Computed values

MgHg4SeTe4 (space group Imm2), at 4 GPa by r2SCAN (remark: doubtful: the gap is so narrow that the bands may be crossed or inverted) => calculated electronic band gap 0.14 eV
Cd4Hg2S4SeTe (space group P1), +4.5% biaxial strain in the (001) plane, other dimensions held by PBEsol0 => calculated electronic band gap 1.47 eV
AsCdRb (space group P4/nmm) by HSE06 => calculated electronic band gap 0.87 eV
HgSc8ZnZr2 (space group I4/mmm), -1% uniaxial strain along [110] by HSE06 => calculated electronic band gap 0.00 eV
F2K3Rb3Te2 (space group Fmmm) by HSE06 => calculated electronic band gap 3.07 eV
Ga7AlS8 (space group P3m1), -1% uniaxial strain along [11-20] by HSE06+D3(BJ) => calculated electronic band gap 2.00 eV
BaCaAu2P2 (space group P-3m1) by PBEsol => calculated electronic band gap 0.00 eV
AuNaSnZn2 (space group I4mm), on the lattice of SrAuZn2Sn by HSE06 => calculated electronic band gap 0.00 eV